First-principles data

Task: estimate the r2SCAN result for ScCuIn [P31m].
Answer: density of states within about 0.4 eV of the Fermi energy 0.434 states/eV per atom

Q: What does PBEsol give for palladium on the nickel site (Pd_Ni) (site 1 of 3) in TaNi7 [P-6m2] (1 in 21)?
A: The density of states within about 0.4 eV of the Fermi energy is 1.400 states/eV per atom.

Q: What does r2SCAN give for BaNb4O6 [P4/mmm]?
A: The density of states within about 0.4 eV of the Fermi energy is 0.233 states/eV per atom.

Q: What does HISS give for Ca4Ru4BC3 [I4mm]?
A: The density of states within about 0.4 eV of the Fermi energy is 0.360 states/eV per atom and the mixing energy relative to CaRuB and CaRuC in the P4/nmm structure is 0.782 meV atom⁻¹.

Task: estimate the r2SCAN result for indium on the silicon site (In_Si) (site 2 of 2) in Pt4Ni2GeSi2 [Pm] (1 in 8).
Answer: density of states within about 0.4 eV of the Fermi energy 0.303 states/eV per atom

Q: What does HSE06 give for a neutral native bismuth interstitial (Bi_i) in CaLa2Bi9 [P4/mmm] (24-atom cell) (remark: doubtful)?
A: The density of states within about 0.4 eV of the Fermi energy is 0.391 states/eV per atom.

Q: What does r2SCAN give for copper on the silver site (Cu_Ag) in Ti4AgC3 [P63/mmc] (25% Cu)?
A: The density of states within about 0.4 eV of the Fermi energy is 0.434 states/eV per atom.

Q: What does optB86b-vdW give for lead on the germanium site (Pb_Ge) in ε-Fe3Ge (16.7% Pb)?
A: The density of states within about 0.4 eV of the Fermi energy is 0.844 states/eV per atom, the spin polarization around the Fermi energy is -26.68 %, the total spin magnetic moment of the cell is 37.55 μB and the maximum site-projected spin moment is 2.116 μB.

Task: estimate the PBEsol result for Ag substituting for Zn (site 3 of 3) in Ca2Zn4Ga3Si [P-4m2] (1 in 12) (remark: doubtful).
Answer: density of states within about 0.4 eV of the Fermi energy 0.307 states/eV per atom

Q: What does r²SCAN+SOC give for Mg3GaSn4 [Pmmm] (remark: doubtful)?
A: The density of states within about 0.4 eV of the Fermi energy is 0.364 states/eV per atom.

Q: What does PBEsol give for chlorine on the tellurium site (Cl_Te) in Sc3Sb2Te [P63/mmc] (1 in 6)?
A: The density of states within about 0.4 eV of the Fermi energy is 0.448 states/eV per atom.

Q: What does PBEsol give for Hf substituting for In (11-fold site) in Pt2In3 [P-3m1] (11.1% Hf)?
A: The density of states within about 0.4 eV of the Fermi energy is 0.274 states/eV per atom.

Q: What does PBEsol give for Ti5VC2N4 [Cm]?
A: The density of states within about 0.4 eV of the Fermi energy is 0.385 states/eV per atom.

Task: estimate the HISS result for Ge4Si11C [Cm].
Answer: density of states within about 0.4 eV of the Fermi energy 0.007 states/eV per atom

Q: What does r²SCAN+SOC give for Au4InBiSb2 [I4/mmm]?
A: The density of states within about 0.4 eV of the Fermi energy is 0.459 states/eV per atom.

Task: estimate the r²SCAN+D3(BJ) result for selenium on the phosphorus site (Se_P) (site 2 of 6) in ordered W0.25Mo0.75P1.5As0.5 [Cm] (1 in 18).
Answer: density of states within about 0.4 eV of the Fermi energy 0.168 states/eV per atom

Task: estimate the SG4 result for Pd5CuIn2 [Pbam].
Answer: density of states within about 0.4 eV of the Fermi energy 0.439 states/eV per atom

Task: estimate the HSE06 result for Zr5ScSn2 [I4/mmm].
Answer: density of states within about 0.4 eV of the Fermi energy 0.830 states/eV per atom

Task: estimate the PBEsol result for CeNiB4 [I4/mmm].
Answer: density of states within about 0.4 eV of the Fermi energy 0.876 states/eV per atom

Task: estimate the TM result for Sc substituting for Zr (7-fold site) in Zr5InPb3 [P63/mcm] (1 in 20).
Answer: density of states within about 0.4 eV of the Fermi energy 0.720 states/eV per atom

Task: estimate the r²SCAN+SOC result for a neutral magnesium vacancy (V_Mg) in Mg2Pt5Sb [Pbam] (32-atom cell).
Answer: density of states within about 0.4 eV of the Fermi energy 0.309 states/eV per atom

Q: What does r²SCAN+SOC give for rhenium on the tungsten site (Re_W) (site 1 of 3) in W3Rh5 [Amm2] (1 in 12)?
A: The density of states within about 0.4 eV of the Fermi energy is 0.726 states/eV per atom.

Task: estimate the r2SCAN result for AlB2-type YB2.
Answer: density of states within about 0.4 eV of the Fermi energy 0.290 states/eV per atom

Q: What does HSE06 give for silver on the platinum site (Ag_Pt) (site 1 of 2) in RhPt4Cu7 [P-3m1] (6.25% Ag)?
A: The density of states within about 0.4 eV of the Fermi energy is 0.381 states/eV per atom.

Task: estimate the r2SCAN result for Ti2AgCuAl2 [Amm2].
Answer: density of states within about 0.4 eV of the Fermi energy 0.510 states/eV per atom, spin polarization around the Fermi energy -1.49 % and maximum site-projected spin moment 1.258 μB

Q: What does r²SCAN+D3(BJ) give for Sb substituting for Se in W3VS7Se [P3m1] (1 in 4)?
A: The density of states within about 0.4 eV of the Fermi energy is 0.199 states/eV per atom and the maximum site-projected spin moment is 0.936 μB.

Q: What does PBEsol give for La4CoBi2 [Cmmm]?
A: The density of states within about 0.4 eV of the Fermi energy is 0.713 states/eV per atom, the isotropic shear modulus μ (Hill approximation) is 22.73 GPa, the isotropic Young's modulus in the Voigt–Reuss–Hill (VRH) scheme is 59.31 GPa, the VRH Poisson's ratio is 0.304, the isotropic aggregate VP is 3.114 km/s and the transverse sound velocity vt of the polycrystalline aggregate is 1.651 km/s.

Task: estimate the PBEsol result for hexagonal Cr2N.
Answer: density of states within about 0.4 eV of the Fermi energy 1.043 states/eV per atom

Q: What does PBEsol give for a neutral tin vacancy (V_Sn) in Pd12CuSn6 [R-3] (38-atom cell)?
A: The density of states within about 0.4 eV of the Fermi energy is 0.385 states/eV per atom.

Task: estimate the r2SCAN result for Co2Ag3Al2 [P-1].
Answer: density of states within about 0.4 eV of the Fermi energy 0.621 states/eV per atom

Task: estimate the PBEsol result for LaAgIn5 [P4/mmm].
Answer: density of states within about 0.4 eV of the Fermi energy 0.448 states/eV per atom

Task: estimate the r2SCAN result for a neutral niobium-on-tantalum antisite (Nb_Ta) in TaNb6In [Pm-3] (32-atom cell).
Answer: density of states within about 0.4 eV of the Fermi energy 0.936 states/eV per atom